{"formula": "ordered Bi2Se1.5S1.5", "sg": "Pmc21", "case": "sulfur-on-bismuth antisite defect, 2b (0.5 0.21 0.65), allowed μi giving the lowest defect E_form", "xc": "r2SCAN+rVV10 with HSE06 band edges", "remark": "further charges may be stable", "E_form (EF at midgap) [eV]": 1.14}
{"formula": "SrSc2O4", "sg": "Pnma", "case": "Sr on Sc's site, site 4c at 0.07 0.25 0.39", "xc": "r2SCAN with HSE06 band edges", "remark": "further charges may be stable", "emission FWHM at 300 K for electron capture in charge state 0 [eV]": 0.60}
{"formula": "Tl2(SeO3)3", "sg": "P21/c", "xc": "r2SCAN+rVV10", "energy above the ground-state hull [meV per atom]": 0.0, "energy of cohesion [eV per atom]": 3.60, "theoretical density [g/cm3]": 6.17, "formation enthalpy with spin-orbit coupling [eV per atom]": -0.839}
{"formula": "Mn2VI6", "sg": "C2/m", "xc": "r2SCAN+U+rVV10", "calculated monolayer band gap [eV]": 2.56, "calculated minimum spin-conserving direct band gap of the monolayer [eV]": 2.96, "calculated monolayer band gap with spin-orbit coupling [eV]": 2.49}
{"formula": "α-Al2O3", "sg": "R-3c", "case": "hafnium atom occupying an aluminum lattice site paired with a magnesium atom occupying an aluminum lattice site", "xc": "hybrid DFT (HSE06)", "remark": "shallow levels aren't counted", "maximum stable charge [e]": 1, "minimum stable defect charge q [e]": -2}
{"formula": "Mn2CoAl", "sg": "F-43m", "case": "(100) surface plane, MnAl-terminated, with MnCo beneath", "xc": "DFT (r2SCAN)", "workfunction [eV]": 3.99}
{"formula": "CuAlTeS", "sg": "Cc", "case": "missing sulfur atom", "xc": "r2SCAN with HSE06 band edges", "PL FWHM (300 K, hole capture, initial charge -1) [eV]": 0.23}
{"formula": "Cs2AgSbCl6 double perovskite", "sg": "Fm-3m", "case": "(110) surface, ending in half a plane of Cl over Cs2AgSbCl2", "xc": "r2SCAN+rVV10", "shift of the outer Cl atoms toward the vacuum, relative to the slab midplane [Å]": 0.00}